Computed values

* monoclinic P21/c HfO2 co-doped with La (12.5%) and W (6.25%) on the cation sublattice, zero external stress, random alloy modelled by one Hf26La4W2O64 SQS: LDA (remark: the monoclinic phase is strongly distorted) mean static relative permittivity at constant strain 24.7, lowest principal static dielectric constant at constant strain 18.2, second-largest principal static permittivity at constant strain 26.1, maximum principal static dielectric constant, strain-clamped 29.7
* RuCp2 adsorbed on bare monoclinic ZrO2(-111), molecularly adsorbed at 0.75 per nm²: RPBE-D3//r2SCAN+rVV10 (remark: not checked against measurements) adsorbate binding energy Eb (more negative = stronger binding) -0.76 eV
* gas-phase reaction (LiBr)2 → 2 LiBr: ωB97M-V//ωB97X-D3(BJ) (remark: not checked against measurements) bond dissociation energy D_0 2.03 eV
* an isolated pair of neutral Fe and In atoms, lowest electronic state found, relative to the separate atoms: scalar-relativistic PBE0 (remark: not checked against measurements) V(r = 1.3 Å) 42.99 eV, V(r = 1.4 Å) 27.93 eV, V(r = 1.5 Å) 18.07 eV, V(r = 1.6 Å) 11.61 eV, V(r = 1.8 Å) 4.469 eV, V(r = 2 Å) 1.024 eV
* one Na atom on free-standing pristine monolayer h-BN, at 2% biaxial tension, where it lands, in a periodic sheet of 72 atoms: r2SCAN+rVV10 ε_HOMO relative to E_vac on the atom's side -3.10 eV, LUMO energy relative to the vacuum level on the atom's side -1.89 eV
* aqueous cleavage of the Si-O bond of Si(OH)-O at a corner of the cube Si8O12, whose other corners bear H (a cluster model of SiO2) by HF with H3O⁺, 3 more waters included explicitly, 1 mol dm⁻³ etchant with its components already associated, proceeds associatively: ωB97M-V/SMD//B3LYP-D4 (remark: this method missed its lab check; in ωB97M-V/SMD it lies below a neighboring minimum, so is no barrier from that side) G(TS2) − G(separated reactants) for H transfer at 25 °C 34.2 kJ/mol
* hydroxylated m-HfO2(-111) (2.3 terminal OH/nm², 2.3 bridging OH/nm²), reaction O-H* + SiMe3(NMe2) → O-SiMe3* + HNMe2 (SiMe3(NMe2) = (dimethylamino)trimethylsilane), surface cell area 1.31 nm², p = 10 Pa: transition-state theory on ωB97M-V//r2SCAN+rVV10 (remark: r2SCAN+rVV10 missed its lab check on sticking probabilities; the adsorbed and transition states count from slightly different forms of the surface; the reference surface relaxed to a lower form) Arrhenius activation energy of the reaction from the adsorbed state at 250 °C 0.86 eV, log10 of the surface reaction rate constant relative to the adsorbed state, k in s⁻¹, T = 250 °C 4.4
* diamond cubic silicon, substitutional tellurium (TeSi), charge +1, spin 1/2, about Td symmetry, nucleus: Si with 4 Si at 2.36 Å, 5.91 Å from the atom with the most spin, mean of 12 alike: HSE (remark: probably depends on the cell's size; sensitive to the k-mesh; rough, as it's sensitive to the k-mesh; the isotropic part lacks core polarization) ²⁹Si HFC Axx (principal value of smallest magnitude) -4.47 MHz, ²⁹Si hyperfine parameter A2 (principal values ordered by magnitude) -4.69 MHz, largest-magnitude principal component of A(²⁹Si) -5.06 MHz
* γ-titanium aluminide (P4/mmm, tetragonal), r2SCAN lattice parameters and atomic positions: GGA-PBEsol ballistic conductance per unit area across the (001) plane 0.730 ×10¹⁵ S/m², ballistic conductance per unit area across the (100) plane 0.871 ×10¹⁵ S/m², ballistic conductance per unit area across the (110) plane 0.878 ×10¹⁵ S/m², ballistic conductance per unit area across the (101) plane 0.871 ×10¹⁵ S/m², ballistic conductance per unit area across the (111) plane 0.877 ×10¹⁵ S/m²
* HNEtMe adsorbed on α-cristobalite SiO2(101) with 4.9 single silanols per nm², coverage 0.61 per nm², reacted: C3H10N (with H from the surface, unbound): ωB97M-V//r2SCAN+rVV10 (remark: the same calculation in r2SCAN+rVV10 missed its lab check; other products may be lower) reactive chemisorption energy, gas-phase reference (negative = exothermic) -0.93 eV
* post-reaction complex for the gas-phase ligand metathesis BBr3 + Zn(C2H5)2 → BBr2CH2CH3 + Zn(C2H5)Br, 2S+1 = 1: PW6B95-D3(BJ)//ωB97X-D3(BJ) (remark: not checked against measurements) enthalpy relative to the separated reactants at 298 K -176.8 kJ/mol
* a-InGaZnO4 at a low density of 5.24 g/cm³, O atom (of a hydroxyl; neighbours Zn at 2.12 Å (which has 4 O), In at 2.25 Å (5 O), In at 2.40 Å (6 O); H at 0.970 Å; 0.97 Å from the defect) at interstitial H (charge +1; as a hydroxyl; nearest metals In at 2.8 Å, Zn at 2.9 Å, In at 3.0 Å, Zn at 3.0 Å and In at 3.1 Å): HSE06 on r2SCAN geometries (remark: such values missed their lab check; a learned potential made the glass; includes a lasting rearrangement of the glass) ¹⁷O quadrupole coupling C_Q (eQV_zz/h) -6.25 MHz, EFG asymmetry parameter η 0.09